Computed values

Calculations on the reaction Hf(NEtMe)4 → C12H31HfN4* + H* (by C-H scission; Hf(NEtMe)4 = tetrakis(ethylmethylamido)hafnium) at a full inhibitor layer of 3-hexyne (bound by hexyne → C6H9* + ½ H2; 2.7 per nm²), less one molecule per cell, on Cu (111), bare (1.48 nm² cell, gas at 10 Pa) with transition-state theory on r2SCAN+rVV10 (remark: not checked against measurements; a product has no bond to the surface, and might desorb; the inhibitors move aside, over an unknown barrier; with estimated vibrations) yield a lg(k_rev/s⁻¹), T = 250 °C of 12.0.

With transition-state theory on optB88-vdW//r2SCAN+rVV10, we obtain for the reaction RuCp2 → C10H9Ru* + H* (by C-H scission; RuCp2 = bis(cyclopentadienyl)ruthenium) on Mo (110), bare (1.12 nm² cell, gas at 10 Pa) (remark: r2SCAN+rVV10 missed its lab check on sticking probabilities; crowded by its periodic images) a lg(k_rev/s⁻¹), T = 250 °C of 4.2 and a log10 γ (γ = reaction probability per collision) at 250 °C of 0.0.

With transition-state theory on optB88-vdW//r2SCAN+rVV10, we obtain for the reaction HfCp(NMe2)3 → C11H22HfN3* + H* (by C-H scission; HfCp(NMe2)3 = (cyclopentadienyl)tris(dimethylamido)hafnium) at a full inhibitor layer of butanal (bound by butanal → C4H7O* + ½ H2; 3.8 per nm²) on Ru (0001), bare (1.57 nm² cell, gas at 10 Pa) (remark: not checked against measurements; a product has no bond to the surface, and might desorb; an unconfirmed saddle; with estimated vibrations) a lg(k_rev/s⁻¹), T = 250 °C of 7.1.

Calculations on the reaction OH* + benzotriazole → C6H4N3* + H2O on amorphous Al2O3 with 7.2 OH per nm² (1.11 nm² cell, gas at 10 Pa) with transition-state theory on r2SCAN+rVV10 (remark: this method missed its lab check on sticking probabilities; a higher saddle may lie on the way; one patch of a glass that a learned potential made; other bonds change too; the slab has a lower form) yield a lg(k_rev/s⁻¹), T = 250 °C of 13.0 and a log10 γ (γ = reaction probability per collision) at 250 °C of -0.2.

With transition-state theory on ωB97M-V//r2SCAN+rVV10, we obtain for the reaction [C4H9S]* + Hf(MeCp)2Me2 → Me* + [C4H9S]Hf(MeCp)2Me (Hf(MeCp)2Me2 = dimethylbis(methylcyclopentadienyl)hafnium) at a full inhibitor layer of butanethiol (bound by BuSH + OH* → C4H9S* + H2O; 3.3 per nm²) on amorphous HfO2 with 6.7 OH per nm² (1.19 nm² cell, gas at 10 Pa) (remark: not checked against measurements; an unconfirmed saddle; in the adsorbed product the ligand only bridges to the surface; one patch of a glass that a learned potential made; with estimated vibrations) a lg(k_rev/s⁻¹), T = 250 °C of 11.7.

Calculations on the reaction Mo(CO)6 → Mo(CO)5* + CO* at a full inhibitor layer of trichloro(propyl)silane (bound by Si(nPr)Cl3 → SiC3H7* + 3 Cl*; 1.3 per nm²), less one molecule per cell, on W (110), bare (1.48 nm² cell, gas at 10 Pa) with transition-state theory on r2SCAN+rVV10 (remark: not checked against measurements; from a constrained structure, not a true saddle; with estimated vibrations) yield a lg(k_rev/s⁻¹), T = 250 °C of 12.5 and a log10 γ (γ = reaction probability per collision) at 250 °C of 0.0.

Calculations on the reaction N-H* + MoO2Cl2 → N-MoO2Cl* + HCl on TiN(111) slab with NH groups filling all the positions that would continue the N sublattice (0.93 nm² cell, gas at 10 Pa) with transition-state theory on r2SCAN+rVV10 (remark: this method missed its lab check on sticking probabilities) yield a lg(k_rev/s⁻¹), T = 250 °C of -0.9 and a log10 γ (γ = reaction probability per collision) at 250 °C of -5.8.

With transition-state theory on optB88-vdW//r2SCAN+rVV10, we obtain for the reaction OH* + Si(nBu)(OH)3 → C4H11O3Si* + H2O (Si(nBu)(OH)3 = butyltrihydroxysilane) on amorphous SiO2 film surface with an areal OH density of 4.1/nm² (1.45 nm² cell, gas at 10 Pa) (remark: r2SCAN+rVV10 missed its lab check on sticking probabilities; one patch of a glass that a learned potential made; the reference surface relaxed to a lower form; the slab has a lower form; with estimated vibrations) a lg(k_rev/s⁻¹), T = 250 °C of 5.2 and a log10 γ (γ = reaction probability per collision) at 250 °C of -5.7.

Calculations on the reaction N-H* + MoCl5 → N-MoCl4* + HCl on amorphous Si3N4 with 4.3 NH2 and 4.3 NH per nm² (1.16 nm² cell, gas at 10 Pa) with transition-state theory on optB88-vdW//r2SCAN+rVV10 (remark: r2SCAN+rVV10 missed its lab check on sticking probabilities; its edge-sharing tetrahedra may be unusually reactive; one patch of a glass that a learned potential made; the adsorbed by-product has given its proton to another atom; the slab has a lower form) yield a lg(k_rev/s⁻¹), T = 250 °C of 11.2.